GW (G₀W₀@r2SCAN) run on Li8N2Se (space group I41md) finished: theoretical direct gap E_g^dir = 3.60 eV, Z(VBM) = 0.75, quasiparticle weight at the conduction band minimum = 0.80, theoretical E_g^SOC = 3.59 eV, theoretical smallest direct gap including spin–orbit coupling (SOC) = 3.59 eV
r2SCAN run on Ca2Mg3Pd4 (space group Cmce) finished: electric field gradient (EFG) V_zz at calcium nuclei = 1.30 ×10²¹ V/m², quadrupole asymmetry parameter for calcium = 0.34, magnitude of C_Q(Ca) = 1.28 MHz, highest zero-field quadrupole resonance frequency of the Ca nuclei = 0.272 MHz
r2SCAN run on TbVO2(SeO3)2 (space group P21/m) finished: average electron effective mass = 2.70 m0
r2SCAN+rVV10 run on skippenite (Bi2TeSe2) (space group R-3m) finished: average net Bader charge per Bi atom = 1.00 e, average net Bader charge per Te atom = -0.69 e, average net Bader charge per Se atom = -0.65 e
r2SCAN run on FeRu6Al5 (space group Immm) finished: G = 126 GPa, E-modulus = 319 GPa, negative ratio of transverse to axial strain = 0.26, theoretical density = 8.37 g/cm^3, bulk modulus of elasticity = 225 GPa, universal anisotropy factor A_U = 0.15
r2SCAN run on CaRh3 (space group C2/m) finished: abs. cross section per particle volume (small sphere in water, 400–700 nm) = 14 μm²/μm³, abs. cross section per particle volume (small sphere in water, 700–1350 nm) = 3.3 μm²/μm³
r2SCAN+rVV10 run on Rb3LiCu2Br8 (space group P-3m1) finished: minimum copper–bromine bond distance d_min = 2.31 Å, minimum lithium–bromine bond distance d_min = 2.68 Å, minimum rubidium–bromine bond distance d_min = 3.28 Å
r2SCAN run on ScHfFe2 (space group P4/mmm) finished: largest on-site spin moment (sphere-integrated) = 2.12 μB
r2SCAN run on Y3Au7Si4 (space group C2/m) finished: Fermi-level DOS including spin-orbit effects = 0.28 per eV per atom
r2SCAN run on KPt4B4 (space group I4/m) finished: density of electronic states at ε_F = 0.31 per eV per atom
HSE06 run on CrP3O9 (space group Cc) finished: theoretical direct gap E_g^dir = 5.26 eV
r2SCAN+U run on SrUVO6 (space group P312) finished: theoretical band gap = 1.07 eV